First-principles data

| Compound | Symmetry | System | Functional | Remark | Result | observed |
|---|---|---|---|---|---|---|
| NbRh4Al5 | P4/mmm | - | DFT (r2SCAN) | - | formation energy -1.01 eV per atom | - |
| Sn2Te2Se | - | Br atom occupying a Se lattice site in a sheet, site fraction 1/7 | DFT (r2SCAN) | - | ΔE_sub -0.34 eV | - |
| MnFe2Ni3(1 0 0) surface | C2/m | thickness t = 11.1 Å | DFT (r2SCAN) | - | magnetization M 2.02 μB/atom | - |
| Ga5AlAs2Sb4 | Pmm2 | Sn atom occupying a Sb lattice site (site 4 of 4), site fraction 1/8 | optB86b-vdW | doubtful: it includes the strain energy of another functional's geometry | ΔE_sub 0.66 eV | - |
| Ba3CaPd2O6 | C2 | - | DFT (r2SCAN) | doubtful | directionally averaged hole effective mass (harmonic mean) 2.095 m_0 | - |
| Sc2Fe2CSn2(0 1 0) surface | C2/m | thickness t = 8.4 Å | r2SCAN+rVV10 | - | DOS within ~0.2 eV of E_F 0.454 states/eV per atom; spin polarisation in the vicinity of the Fermi level -7.27 %; max. atomic spin moment m_s 2.662 Bohr magnetons | - |
| CaPt2GeSi | P4/nmm | (100) surface, 10.6 Å film | vdW-DF3-opt2 | doubtful: it includes the strain energy of another functional's geometry | γ_surf 1.07 J/m^2 | - |
| RuIrCu(1 1 0) surface | P4/nmm | thickness t = 7.6 Å | DFT (r2SCAN) | - | mean nearest-neighbor separation 2.521 angstrom; slab thickness between the outermost nuclei 5.631 angstrom; minimum interatomic distance 2.463 angstrom | - |
| Cd5InHg2Zn4S12 | P3m1 | two widely spaced dopants | vdW-DF2 | doubtful: it includes the strain energy of another functional's geometry | pair interaction energy (negative = attractive) 0.018 eV | - |
| BaScAuS3 | Cmcm | Zn substituting for Au, 1 in 6 | hybrid DFT (HSE06) | - | theoretical widest band gap in the vicinity of the Fermi level 2.097 eV; theoretical energy of the lowest unoccupied state relative to the highest occupied state 0.000 eV | - |
| Al3GaBi4S8 | P-1 | - | DFT-PBEsol | - | E_mix (ref. AlBiS2 and GaBiS2, both C2/c) 0.922 meV atom⁻¹ | - |
| Ta2MoSi2 | P4/mbm | - | PBEsol+DMFT | - | largest screened d-shell local moment in the paramagnetic phase 0.151 Bohr magnetons; largest instantaneous d-shell magnetic moment 1.736 Bohr magnetons; mass enhancement m*/m 1.067 | - |
| La2Zr2GeO9 | C2/m | neutral Zr-on-La antisite defect (14-fold site), 28-atom supercell | TASK | - | theoretical widest band gap in the vicinity of the Fermi level 4.374 eV; theoretical energy of the lowest unoccupied state relative to the highest occupied state 0.000 eV | - |
| tetragonal PbTiO3 | - | As atom occupying an O lattice site (1-fold site), site fraction 1/18 | DFT (r2SCAN) | - | cell spin magnetic moment 1 Bohr magnetons; max. atomic spin moment m_s 0.314 Bohr magnetons | - |
| MgCe(1 1 0) surface | Pm-3m | thickness t = 8.0 Å | DFT (r2SCAN) | doubtful: the cell isn't fully relaxed | DOS within ~0.2 eV of E_F 1.432 states/eV per atom; spin polarisation in the vicinity of the Fermi level 30.55 %; max. atomic spin moment m_s 1.257 Bohr magnetons | - |
| Fe | Fm-3m | (111) surface, 7.9 Å film | DFT-PBEsol | doubtful | γ_surf 2.92 J/m^2 | Fe (phase not stated): mean surface energy = 2 J/m² (high temperature, creep of wires) |